Nb₆WAl (#38) | r2SCAN | hyperbolic window width 0.00 eV | mean interband ε″ (800–2500 nm) 64
LiMnO(PO₄) (#2) | r2SCAN+U | m_n* at 26° to the bc-plane normal 1.3 mₑ | electron effective mass m_e* at 20° to [11̄0] 5.4 mₑ | electron effective mass at 17° from the c axis 28 mₑ
Ca₂ZrTiAs₄ (#10) | r2SCAN | 46 component of the elastic stiffness tensor in Voigt notation 20.9 GPa
Mo2AsS2 (P21/m) | r2SCAN | imaginary dielectric function ε_2 (interband only) at 3 eV 16 | imaginary dielectric function ε_2 (interband only) at 5 eV 11
Sr₄FeMoO₈ (#12) | r2SCAN+U shifted to the HSE06 gap | calculated excess of the optical onset over the energy gap 1.06 eV | direct absorption onset at α = 10 μm⁻¹ 2.29 eV | direct absorption coefficient at 589 nm 0.11 per μm | theoretical maximum power conversion efficiency of a 0.5 μm thick solar cell from direct absorption 7.7 %
KBi₂Cl₇ (#2) | r2SCAN+rVV10 | cell volume per atom 28.3 Å^3/atom
CaMg₂Ni (#63) | r2SCAN | imaginary dielectric function ε_2 (interband only) at 0.5 eV 67 | imaginary dielectric function ε_2 (interband only) at 0.75 eV 36 | imaginary dielectric function ε_2 (interband only) at 1 eV 27 | imaginary dielectric function ε_2 (interband only) at 1.25 eV 24 | imaginary dielectric function ε_2 (interband only) at 1.5 eV 17 | imaginary dielectric function ε_2 (interband only) at 2 eV 15
Pt9ZnSb2 (P4/mmm) | r2SCAN | absolute value of eQV_zz/h at the antimony nucleus 28.2 MHz | highest ν_NQR(Sb) 8.46 MHz